Computed values

B19 MoIr (Pmma), (011) surface | DFT-r2SCAN | work function 4.63 eV
Hf15WO32 (P1) | DFT-r2SCAN | volume 11.5 Å³/atom
Pd8Ga2Te (Imma, orthorhombic), (130) facet | DFT-r2SCAN | surface energy 1.16 J/m2
Li2CdSb (Fm-3m, cubic) | r²SCAN+rVV10 | volume 19.0 Å³/atom
Li3Zn(CO3)(PO4) (P21, monoclinic) | a fit to the RPA's screening (on r²SCAN's bands) | inverse range of the screening 1.42 Å⁻¹
Ni16GeP5 (P-1), (1-20) surface, no spin | DFT-r2SCAN | surface energy 1.94 J/m2
CaMn4O8 (P21/c, monoclinic) | DFT-r2SCAN | bulk modulus 122 GPa
Ba2Zn(PO4)2 (P21/c, monoclinic) | DFT-HSE06 | calculated least direct gap 6.39 eV | calculated band gap with spin-orbit coupling 6.39 eV
cubic barium tin oxide (Pm-3m, cubic) | a fit to the RPA's screening (on r²SCAN's bands) | inverse range of the screening 1.43 Å⁻¹
Nb4W2Mo3 (P-3m1, trigonal) | DFT-r2SCAN | formation energy -0.09 eV/atom
Ti2AlSi3 (Amm2, orthorhombic) | RPA on RPBE's orbitals, for r²SCAN+rVV10's lowest face | surface energy by the RPA 1.80 J/m²
Mg3IrO6 (R3, rhombohedral) | DFT-r2SCAN | volume 10.4 Å³/atom
platinum digermanide (Cmce, orthorhombic) | DFT-r2SCAN | magnetic moment 0.00 μB/atom
K4As2Se5 (Cm, monoclinic) | DFT-HSE06 | calculated band gap 2.37 eV
Zr2Ga3 (Fdd2, orthorhombic) | DFT-PBEsol | calculated band gap 0.00 eV
Li4Mn3V3Sb2O16 (P1, triclinic) | r²SCAN+U | bulk modulus 139 GPa
Sr2Cu2MgO2S2 (I4/mmm) | derived from HSE06, and from the study of doping limits (r²SCAN, against HSE06's band edges) | span between the two doping limits 0.97 eV
Ni3AlO6 (R3, rhombohedral) | r²SCANh | volume 8.8 Å³/atom
Pt7Cu (Fm-3m) | DFT-r2SCAN | shear modulus 76 GPa | Young's modulus 209 GPa
LaCu3Ge (Cmcm, orthorhombic) | r²SCAN+rVV10 | mean surface energy of the equilibrium shape 1.409 J/m² | share of the equilibrium shape on its main form of face 23 % | flatness of the equilibrium shape 1.1 | elongation of the equilibrium shape 1 | sphericity of the equilibrium shape 0.96 | formation energy of a 5 nm particle -0.156 eV per atom
aluminum monosulfide (R3m, rhombohedral) | DFT-r2SCAN | formation energy -1.02 eV/atom
ErTi2Fe9 (R-3m, rhombohedral), (01-15) facet | DFT-r2SCAN | surface energy 2.39 J/m2
NdFe2Si2 (I4/mmm, tetragonal) | DFT-r2SCAN | formation energy -0.52 eV/atom
Hf48C12O12S (P1, triclinic), NM calculation | DFT-r2SCAN | density 12.97 g/cm³ | cohesive energy 7.25 eV/atom | states at Fermi level 0.353 per eV per atom